Computed values

At the PET-OMAD-S+D3(BJ) (machine-learned potential) level, ordered In0.5Ga0.5S0.5Se0.5 (#187) ((0001) biaxial strain, ε∥ = +1.5%, ε⊥ = 0) shows a lowest optical phonon frequency at Γ (imaginary shown as negative) of 23.37 cm^-1.

According to DFT-PBEsol, La2ScAlO6 (#123) (remark: doubtful: two programs disagree under PBEsol) has a lowest optical phonon frequency at Γ (imaginary shown as negative) of -130.4 cm^-1.

At the optB88-vdW level, L12 MgAg3 (Pm-3m) shows a lowest optical phonon frequency at Γ (imaginary shown as negative) of 98.70 cm^-1.

According to SevenNet-0 (machine-learned potential), Zr4CP4 (#139) (-0.75% (001) biaxial strain) has a lowest optical phonon frequency at Γ (imaginary shown as negative) of 32.12 cm^-1.

According to PET-OMAD-S (machine-learned potential), PbHgS2 (#166) (at 2 gigapascals) has a lowest optical phonon frequency at Γ (imaginary shown as negative) of 61.29 cm^-1.

At the DFT-PBEsol level, MgZnTe2 (P3m1) shows a lowest optical phonon frequency at Γ (imaginary shown as negative) of 20.50 cm^-1, a direction-averaged optical dielectric constant of 7.213 and a direction-averaged n(0) of 2.686.

At the DFT-PBE level, ZrO2 (#137) (sheared by +4.5% between the [001] and [100] axes) shows a lowest optical phonon frequency at Γ (imaginary shown as negative) of 82.32 cm^-1.

According to DFT-PBEsol, SiC (#156) (sheared by +2.25% between the [0001] and [1-100] axes) has a lowest optical phonon frequency at Γ (imaginary shown as negative) of 161.1 cm^-1, a direction-averaged optical dielectric constant of 7.167 and a direction-averaged n(0) of 2.677. When unstrained SiC (phase not stated) is measured, the electronic permittivity is 6.7 (approximate). When unstrained SiC (α, wurtzite, P63mc) is measured, the refractive index is 2.65 (300 K).

At the RPBE level, BaSnHfTiO6 (#216) shows a lowest optical phonon frequency at Γ (imaginary shown as negative) of -137.2 cm^-1.

According to PET-OMat-S (machine-learned potential), ZrWMoC2 (#160) has a lowest optical phonon frequency at Γ (imaginary shown as negative) of 108.4 cm^-1.

At the GFN1-xTB (tight binding) level, ordered Sn0.375Si0.625 (#215) (+2.4% uniaxial deformation along [111], cell otherwise fixed) shows a lowest optical phonon frequency at Γ (imaginary shown as negative) of 41.52 cm^-1.

According to DFT-r2SCAN, Ba2PSbO6 (Fm-3m) has a lowest optical phonon frequency at Γ (imaginary shown as negative) of -169.0 cm^-1.

At the DFT-PBEsol level, an ultrathin sheet of TaS2 shows a lowest optical phonon frequency at Γ (imaginary shown as negative) of 223.2 cm^-1.

According to DFT-PBEsol, Na4TiP2O9 (Cmme) has a lowest optical phonon frequency at Γ (imaginary shown as negative) of -100.6 cm^-1.

At the DFT-PBE level, YGaAlN3 (Cm) (+3% uniaxial strain along [100]) shows a lowest optical phonon frequency at Γ (imaginary shown as negative) of 132.7 cm^-1, a direction-averaged optical dielectric constant of 5.884 and a direction-averaged n(0) of 2.426.

At the MACE-MPA-0 (machine-learned potential) level, WC-type NbN ((0001) biaxial strain, ε∥ = -2.4%, ε⊥ = 0) shows a lowest optical phonon frequency at Γ (imaginary shown as negative) of 556.8 cm^-1.

According to DFT-PBEsol, alpha-CsCl (Pm-3m) (+1.5% biaxial strain in the (111) plane) has a lowest optical phonon frequency at Γ (imaginary shown as negative) of 81.98 cm^-1 and a direction-averaged optical dielectric constant of 2.936. In experiments on unstrained CsCl (Pm-3m), the electronic permittivity is 2.6 (table mostly at 300 K).

At the DFT (LDA) level, wurtzite BP (#186) (+1% (0001) biaxial strain) shows a lowest optical phonon frequency at Γ (imaginary shown as negative) of 216.7 cm^-1.

At the r2SCAN+D4 level, wurtzite AlN (P63mc) (+3% biaxial strain in the (0001) plane, other dimensions held) shows a lowest optical phonon frequency at Γ (imaginary shown as negative) of 255.5 cm^-1 and a direction-averaged optical dielectric constant of 4.291. Measurements on unstrained AlN (P63mc) find an electronic permittivity of 4.6.

At the DFT-PBE level, ordered In0.5Al0.5As0.5Sb0.5 (#25) (-1.2% (001) biaxial strain) shows a lowest optical phonon frequency at Γ (imaginary shown as negative) of 55.88 cm^-1.

At the SevenNet-l3i5+D3(BJ) (machine-learned potential) level, ZnTlGaO4 (#160) shows a lowest optical phonon frequency at Γ (imaginary shown as negative) of 69.66 cm^-1.

At the PET-OMat-S (machine-learned potential) level, TlBGaAl2As5 (#160) shows a lowest optical phonon frequency at Γ (imaginary shown as negative) of 26.29 cm^-1.

At the PET-OMAD-S (machine-learned potential) level, Ca3CdO4 (#65) (-1.5% uniaxial deformation along [100], cell otherwise fixed) shows a lowest optical phonon frequency at Γ (imaginary shown as negative) of 110.9 cm^-1.

According to GFN1-xTB (tight binding), Ge7C (#156) has a lowest optical phonon frequency at Γ (imaginary shown as negative) of 35.44 cm^-1.